| Compound | Case | Method | Remark | Upper bound on log10(k$_∞$/cm³ molecule⁻¹ s⁻¹) at 100 °C | Upper bound on log10(k$_∞$/cm³ molecule⁻¹ s⁻¹) at 200 °C | Upper bound on log10(k$_∞$/cm³ molecule⁻¹ s⁻¹) at 300 °C | Upper bound on log10(k$_∞$/cm³ molecule⁻¹ s⁻¹) at 400 °C |
|---|---|---|---|---|---|---|---|
| the gas-phase oxidative addition NbCp(CO)3 + HCl → NbHCpCl(CO)3 | - | collision theory for hard spheres 5 Å across | not checked against measurements; no saddle was found, and the real rate may be far lower; may be far slower at low pressure | -9.4 | -9.4 | -9.3 | -9.3 |
| reaction of ScBr$_3$ with CH$_3$OH to form Sc(CH$_3$O)Br$_2$ and HBr in the gas phase | - | collision-limit rate theory on CCSD(T)//ωB97X-D3(BJ) | the same calculation in ωB97M-V missed its lab check on rates; no saddle was found, and the real rate may be far lower; the pair may be trapped as a complex | -10.5 | -10.3 | -10.1 | -10.0 |
| gas-phase ligand-exchange reaction ScBr$_3$ + AlH(CH$_3$)$_2$ → ScHBr$_2$ + Al(CH$_3$)$_2$Br | - | collision-limit rate theory on CCSD(T)//ωB97X-D3(BJ) | not checked against measurements; no saddle was found, and the real rate may be far lower; the pair may be trapped as a complex | -16.5 | -14.8 | -13.6 | -12.8 |
| the gas-phase ligand exchange TaCl5 + BH3 → TaHCl4 + BH2Cl | - | collision-limit rate theory on PW6B95-D3(BJ)//ωB97X-D3(BJ) | not checked against measurements; no saddle was found, and the real rate may be far lower | -11.0 | -10.3 | -9.9 | -9.7 |
| gas-phase oxidative addition Ru(dmbd)(CO)2 + SiH2Cl2 → RuH(SiHCl2)(dmbd)(CO)2 | dmbd: 2,3-dimethylbutadiene | collision theory for hard spheres 5 Å across | not checked against measurements; no saddle was found, and the real rate may be far lower; may be far slower at low pressure | -9.6 | -9.5 | -9.5 | -9.5 |
| the gas-phase ligand exchange ScBr3 + Zn(C2H5)2 → Sc(C2H5)Br2 + Zn(C2H5)Br | - | collision-limit rate theory on PBE0-D3(BJ)//ωB97X-D3(BJ) | not checked against measurements; no saddle was found, and the real rate may be far lower | -11.4 | -10.8 | -10.5 | -10.3 |
| gas-phase ligand-exchange reaction AlF$_3$ + AlI$_3$ → AlF$_2$I + AlFI$_2$ | - | collision-limit rate theory on PW6B95-D3(BJ)//ωB97X-D3(BJ) | not checked against measurements; no saddle was found, and the real rate may be far lower; the pair may be trapped as a complex | -9.7 | -9.6 | -9.5 | -9.5 |
| the gas-phase ligand exchange ZrF4 + Zn(C2H5)2 → Zr(C2H5)F3 + Zn(C2H5)F | - | collision-limit rate theory on r²SCAN-D4//ωB97X-D3(BJ) | not checked against measurements; no saddle was found, and the real rate may be far lower | -22.7 | -19.7 | -17.7 | -16.3 |